First-principles data

Q: What does PET-OMAD-S (machine-learned potential) give for TaZn2 in I4/mmm?
A: The lowest optical-branch frequency at the BZ center (negative for an imaginary mode) is 133.6 cm-1.

Q: What does PBEsol give for rhombohedral ordered Sn0.125Si0.875 in R3, #146 (remark: metallic, and in good metals electrons carry most of the heat; the lattice part leaves out scattering by electrons, so may be too high)?
A: The lowest optical-branch frequency at the BZ center (negative for an imaginary mode) is 83.51 cm-1, the direction-averaged lattice contribution to the thermal conductivity at 300 K is 6.507 W/(m·K), the κ_lat ⊥ c at 300 K is 5.359 W/(m·K), the lattice thermal conductivity parallel to c (300 K) is 8.801 W/(m·K) and the orientation-averaged phonon thermal conductivity at 300 K for isotopically pure material is 6.624 W/(m·K).

Task: estimate the BEEF-vdW result for CuAu-type InAgS2.
Answer: lowest optical-branch frequency at the BZ center (negative for an imaginary mode) 33.70 cm-1

Task: estimate the HSE06 result for Mo2Cr3Fe in R-3m (+3% uniaxial strain along [11-20], other dimensions held).
Answer: lowest optical-branch frequency at the BZ center (negative for an imaginary mode) 72.69 cm-1

Q: What does rVV10 give for Br2ICl in C2/m (-3% biaxial strain in the (001) plane) (remark: doubtful: it relaxed to a cell whose proportions differ from the given one's by over 8%)?
A: The lowest optical-branch frequency at the BZ center (negative for an imaginary mode) is 35.02 cm-1.

Q: What does HSE06+D3 give for trigonal BTe in P-3m1, #164?
A: The lowest optical-branch frequency at the BZ center (negative for an imaginary mode) is 95.56 cm-1.

Task: estimate the PBEsol result for orthorhombic CuIr2Y2 in Immm, #71 (ε_[010] = -3%, uniaxial).
Answer: lowest optical-branch frequency at the BZ center (negative for an imaginary mode) 87.18 cm-1

Task: estimate the PBEsol result for hexagonal CsI in P6_3/mmc, #194.
Answer: lowest optical-branch frequency at the BZ center (negative for an imaginary mode) 39.93 cm-1

Q: What does r2SCAN give for Ag4TiTe4 in I-42m?
A: The lowest optical-branch frequency at the BZ center (negative for an imaginary mode) is 30.88 cm-1, the orientationally averaged electronic relative permittivity εr,∞ is 9.243 and the isotropically averaged refractive index n(λ → ∞) is 3.040.

Q: What does PBEsol give for orthorhombic CuRuZr4 in Cmmm, #65 ((100) plane strained biaxially by +0.5%)?
A: The lowest optical-branch frequency at the BZ center (negative for an imaginary mode) is 92.42 cm-1.

Task: estimate the r2SCAN+D3(BJ) result for trigonal ordered TiMoS2.5Te1.5 in P3m1, #156 (ε_[1-100] = +2.25%, uniaxial).
Answer: lowest optical-branch frequency at the BZ center (negative for an imaginary mode) 15.54 cm-1

Q: What does PBEsol give for cubic AlCu4Mg in F-43m, #216 (with the lattice vectors of MgCu4In)?
A: The lowest optical-branch frequency at the BZ center (negative for an imaginary mode) is 74.92 cm-1.

Q: What does PBEsol give for orthorhombic ordered In0.75Ga0.25P in Amm2, #38?
A: The lowest optical-branch frequency at the BZ center (negative for an imaginary mode) is 52.69 cm-1, the direction-averaged lattice contribution to the thermal conductivity at 300 K is 37.16 W/(m·K) and the orientation-averaged phonon thermal conductivity at 300 K for isotopically pure material is 37.67 W/(m·K).

Task: estimate the r2SCAN result for tetragonal GaMnIr2 in P4/mmm, #123.
Answer: lowest optical-branch frequency at the BZ center (negative for an imaginary mode) 105.7 cm-1

Task: estimate the HSE06 result for MgCdSi2P4 in I-4 (-2.4% biaxial strain in the (001) plane).
Answer: lowest optical-branch frequency at the BZ center (negative for an imaginary mode) 89.55 cm-1

Q: What does r2SCAN give for orthorhombic Al2BaS4 in Cccm, #66?
A: The lowest optical-branch frequency at the BZ center (negative for an imaginary mode) is 39.35 cm-1, the direction-averaged lattice contribution to the thermal conductivity at 300 K is 4.997 W/(m·K) and the orientation-averaged phonon thermal conductivity at 300 K for isotopically pure material is 5.042 W/(m·K).

Q: What does r2SCAN give for trigonal KAsS2 in P-3m1, #164?
A: The lowest optical-branch frequency at the BZ center (negative for an imaginary mode) is -76.78 cm-1, the orientationally averaged electronic relative permittivity εr,∞ is 9.170 and the isotropically averaged refractive index n(λ → ∞) is 3.028.

Task: estimate the PBEsol result for tetragonal ordered Ba0.25Sr0.75Te in P4/mmm, #123.
Answer: lowest optical-branch frequency at the BZ center (negative for an imaginary mode) 33.03 cm-1

Task: estimate the EAM (force field) result for TiTa2Al4 in I4/mmm.
Answer: lowest optical-branch frequency at the BZ center (negative for an imaginary mode) 59.47 cm-1

Task: estimate the r2SCAN result for tetragonal TiCdCu2S4 in I-42m, #121 (ε_[100] = -0.5%, uniaxial).
Answer: lowest optical-branch frequency at the BZ center (negative for an imaginary mode) 61.84 cm-1

Q: What does PET-OMAD-S (machine-learned potential) give for tetragonal TaScO4 in I4_1/amd, #141?
A: The lowest optical-branch frequency at the BZ center (negative for an imaginary mode) is -96.09 cm-1.

Q: What does PET-MAD-S 1.6 (machine-learned potential) give for monoclinic Al2GaInN3P in Pm, #6?
A: The lowest optical-branch frequency at the BZ center (negative for an imaginary mode) is 80.57 cm-1.

Q: What does PET-OMat-S (machine-learned potential) give for monoclinic ordered Ge0.625Si0.375 in Cm, #8 ((010) plane strained biaxially by +2%)?
A: The lowest optical-branch frequency at the BZ center (negative for an imaginary mode) is 73.38 cm-1.

Task: estimate the PBEsol result for alpha-GeTe.
Answer: lowest optical-branch frequency at the BZ center (negative for an imaginary mode) 75.70 cm-1